Crystal, Symmetry, Case, Method, Remark, Result
La2Ni2Zn, Immm, "r2SCAN structure, axes a < b < c", LAK, -, ballistic conductance per unit area across the (001) plane 0.318 ×10¹⁵ S/m²; ballistic conductance per unit area across the (100) plane 0.551 ×10¹⁵ S/m²; ballistic conductance per unit area across the (010) plane 0.446 ×10¹⁵ S/m²; ballistic conductance per unit area across the (110) plane 0.494 ×10¹⁵ S/m²; ballistic conductance per unit area across the (101) plane 0.516 ×10¹⁵ S/m²; ballistic conductance per unit area across the (011) plane 0.425 ×10¹⁵ S/m²
InGaZnO4 in a low-density amorphous state at 5.53 g/cm³, -, "Ga atom (bonded to 4 O; 3.33 Å from the defect) at an O vacancy holding one H (charge -1; as H on metal; the missing O was bonded to 1 In and 2 Zn; nearest metals Zn at 1.2 Å, In at 1.9 Å, Zn at 2.1 Å, Ga at 3.1 Å and Zn at 3.7 Å)", LAK on r2SCAN geometries, "such values missed their lab check; a learned potential made the glass; metals trap two of the electrons, and in HSE06 such forms are almost never as stable as charge +1; includes a lasting rearrangement of the glass; the sign means little, as η is near 1", ⁷¹Ga quadrupole coupling C_Q (eQV_zz/h) -13.3 MHz
"B-doped layered hexagonal Al0.67Sc0.33N (8.33% of cation sites, layers held flat)", -, "clamped to the wurtzite phase's (0001) plane at -3% biaxial strain, one quasi-random Al28Sc16B4N48 cell", PBEsol, not checked against measurements, energy relative to the wz film 281.2 meV per formula unit
"polar orthorhombic (Pca21) Hf0.5Zr0.5O2 with Al on 3.12% of the cation sites, Ga on 3.12% of the cation sites and compensating vacancies on 1.56% of the O sites", -, "stress-free, one quasi-random Hf15Zr15AlGaO63 cell, uniform polarization reversal with oxygen crossing the cation planes, through Pbcm", PBEsol, the same calculation in r2SCAN+rVV10 missed its lab check; real films switch at far lower fields, "intrinsic coercive field from the maximum slope of the switching path, forward 16.5 MV/cm; backward-switching intrinsic Ec, from the steepest gradient of the energy–polarization path 15.1 MV/cm"
ZnO (zinc oxide), -, "zirconium-for-zinc substitution (Zr_Zn), with the pure elements as reservoirs", rev-vdW-DF2 with HSE06 band edges, not checked against measurements, defect formation energy at mid-gap -5.23 eV; lowest-formation-energy charge state at midgap 2 e
"bare, unpassivated (110) NiAl", -, "N atom (bonded to 2 C and Si) of intact adsorbed SiH3(NiPr2), coverage 1.08 per nm²", r2SCAN on r2SCAN+rVV10 geometries, "partly dissociated, with a bond stretched by over 18%", ground-state q_Bader(N) -1.51 e; Bader charge of N with the core hole (hole charge included) -1.32 e; extra electrons in the adsorbate's Bader volumes with the core hole relative to the ground state (overestimate of charge transfer) 0.59
alpha-alumina, R-3c, "hafnium-for-aluminum substitution (Hf_Al), neutral, 1 unpaired electron, 1e20 defects/cm³", PBEsol (partly with r2SCAN force constants) + T-matrix and Boltzmann transport, the same calculation in r2SCAN missed its lab check; leaves out scattering by the defect's spin or reorientation; may not be converged in the phonon mesh; the force constants are rough; sensitive to a small gap between the defect's levels, 300 K lattice thermal conductivity k⊥c 24.9 W m-1 K-1; c-axis lattice thermal conductivity κL at 300 K 25.7 W m-1 K-1
aqueous cleavage of the Si-F bond of Si(OSiH3)3-F (a cluster model of fluorinated SiO2) by acid hydrolysis with H3O⁺, -, "3 further explicit waters, etchant at 1 mol/L, an alternative to the lowest path found, associative path", DLPNO-CCSD(T)/CBS//B3LYP-D4 plus ωB97M-V/SMD solvation, "this method missed its lab check; probably too high, as the hydronium must stay beside the bond", "ΔG‡(25 °C, largest rise from reactants or any earlier minimum) 126.0 kJ mol⁻¹"
wurtzite Zn0.67Mg0.33O(0001) film sandwiched between two Pt(111) electrodes under short-circuit boundary conditions, -, "8 cation planes thick, ordered alloy with zigzag chains of the rarer cation, fcc Pt strained to fit the film, abrupt single-domain model", spin-polarized r2SCAN+rVV10 on geometries relaxed without spin, the same calculation in HSE06 missed its lab check, electron barrier height for polarization directed away from the interface 0.46 eV; φBn at the interface where P points from the film into the electrode 1.04 eV; p-type SBH (polarization away from the interface) 1.68 eV; hole barrier Φh at the interface with positive bound polarization charge 1.10 eV
"amorphous mixed oxide of indium, gallium and zinc in the atomic proportions 4:2:3", -, "In atom (bonded to 6 O at 2.10 to 2.32 Å) (the higher in coupling of 2 such), defect-free, quenched sample 5", r2SCAN with semicore states, "such values missed their lab check, which had only other elements; a learned potential made the glass", C_Q(¹¹⁵In) -168 MHz
ferroelectric orthorhombic hafnium oxide, -, "hydrogen–oxygen complex (H_i–O_i), charge 0, spin 1/2, about C1 symmetry, nucleus: O with 1 O at 2.05 Å and 3 Hf at 2.09 to 2.22 Å, 2.05 Å from the atom with the most spin", r2SCAN on HSE06 geometries, this charge is never the stable one; the electron may be partly the host's own, oxygen-17 quadrupole coupling constant (QCC) -5.36 MHz; Voronoi spin population of the atom 0.412 electrons
the fcc Ir(111) / 4 atomic planes of CsCl-type RuAl(110) / fcc Ir(111) junction, -, "listed from the bottom up, matched at 15:8:15 surface cells, strained by up to 2.2%, close-packed rows parallel, the two leads twinned", r²SCAN, an idealized interface, spacing between the terminal RuAl plane and the first plane of the upper Ir 2.22 Å; minimum Al–Ir separation across the RuAl/upper Ir interface 2.60 Å; minimum Ru–Ir separation across the RuAl/upper Ir interface 2.58 Å
pair of neutral Ru and Te atoms in vacuum, -, "lowest electronic state found, relative to the separate atoms", scalar-relativistic LDA, not checked against measurements, potential energy of interaction with the atoms 1.4 Å apart 42.35 eV; potential energy of interaction with the atoms 1.5 Å apart 25.21 eV; potential energy of interaction with the atoms 1.6 Å apart 14.10 eV; potential energy of interaction with the atoms 1.8 Å apart 2.357 eV; potential energy of interaction with the atoms 2 Å apart -2.285 eV; potential energy of interaction with the atoms 2.2 Å apart -4.182 eV
Σ21 (4-21)[11-2] symmetric tilt grain boundary in fluorite CoSi2, -, -, RPBE, not checked against measurements; may include another fault beside the boundary; a lower structure may exist; may depend on the cell's size, γGB 1.027 J/m²
cation-codoped polar orthorhombic ZrO2 containing Sc (6.25% of cation sites) and Nb (6.25% of cation sites), -, "stress-free, one quasi-random Zr28Sc2Nb2O64 cell", r2SCAN+rVV10, -, "volume per cation site 33.63 Å^3; average anion off-centring along the polar direction, relative to the fluorite sites 0.287 Å"
"free-standing Hf0.5Zr0.5O2 slab (parent phase: monoclinic P21/c, orientation: (001), cation layers: 6)", -, "Hf and Zr in alternate planes, with 2 × (O added as a peroxide) on each face per 27 Å² cell", r2SCAN+rVV10, not checked against measurements; the k-mesh can miss a band edge, ionization potential (IP) at the face with the higher vacuum level 7.60 eV; IP (surface with the lower vacuum level) 7.57 eV; χ (face with higher E_vac) 4.36 eV; EEA on the low-vacuum-level side of the slab 4.33 eV; calculated electronic band gap (counting any surface states) 3.24 eV
beta-silicon nitride, -, "iron-for-silicon substitution (Fe_Si), charge +1, spin 5/2, about Cs symmetry, nucleus: Si with 4 N at 1.72 to 1.74 Å, 3.1 Å from the atom with the most spin, mean of 2 alike", r2SCAN on HSE06 geometries, a state with opposed spins is lower; not HSE06's ground state, Voronoi spin population of the atom 0.014 electrons
gaseous GaF2Cl, -, name: chlorodifluorogallium, ωB97M-V//ωB97X-D3(BJ), not checked against measurements, adiabatic ionisation energy 12.20 eV; vertical electron affinity 0.53 eV; EA (adiabatic) 1.87 eV; vertical detachment energy (VDE) of the anion 3.22 eV
dissociative electron capture by CrS to give Cr + S⁻ in the gas phase, -, -, ωB97M-V//ωB97X-D3(BJ), not checked against measurements; spin-contaminated, thermochemical threshold at 0 K 0.98 eV
"loss of one H atom from adsorbed CH3CH(CH)NC(CH3)O to the Co(0001) surface, leaving CH3CH(C)NC(CH3)O* and H*", -, -, harmonic transition-state theory on r2SCAN+rVV10//rev-vdW-DF2, the same calculation in rev-vdW-DF2 missed its lab check on barriers, "log10 kf(200 °C) in s⁻¹ 7.4; log10 kf(300 °C) in s⁻¹ 8.5; log10 kf(400 °C) in s⁻¹ 9.2; log10 of the reverse rate constant in s⁻¹ at 300 °C, per site at unit coverages 8.4"
amorphous In-Ga-Zn oxide (In:Ga:Zn = 3:1:1), -, "Ga atom (with a share of the trapped electrons; neighbours O at 1.86, 1.93 and 1.95 Å; nearest metal In at 2.69 Å; 2.95 Å from the defect) at interstitial H (charge -1; as a hydroxyl; nearest metals In at 2.4 Å, In at 2.5 Å, In at 2.9 Å, Ga at 2.9 Å and Ga at 3.3 Å)", r2SCAN ΔSCF, "not checked against measurements; a learned potential made the glass; metals trap two of the electrons, and in HSE06 such forms are almost never as stable as charge +1; without the cell's charged background, about 0.2 eV higher per unit of positive charge", Ga 2p core-level binding energy shift relative to the Ga average in the defect-free film -0.22 eV
gaseous Mo(CO)(N2), -, name: carbonyl(dinitrogen)molybdenum, ωB97M-V//ωB97X-D3(BJ), a ground state's spin is unsure, change in cation energy upon geometry optimization from the neutral structure -0.36 eV
transition state of the gas-phase protolysis Ir(Me-amd)(CO)2 + N2H4 → Ir(NH2NH)(CO)2 + HMe-amd, -, "singlet path; HMe-amd: N,N'-dimethylacetamidine, Me-amd: N,N'-dimethylacetamidinate", ωB97X-D3(BJ), -, incipient H–N bond distance 1.27 Å; H–N Mayer bond order (forming bond) 0.50
amorphous SiBCN with 8% H (modelled as Si28B24N54C8H10), -, "one Kr atom, at one cell's bottleneck, in a ring of 5 Si, 2 B, 2 C and 5 N atoms, centred 1.85 Å from the nearest atom of the undisturbed glass, closest contact Kr to B 2.52 Å, at the transition state", r2SCAN+rVV10, the glass is a bond-switching model, Bader charge on Kr 0.00 e; largest single-atom displacement of the glass network 1.69 Å; glass deformation energy E_def 0.61 eV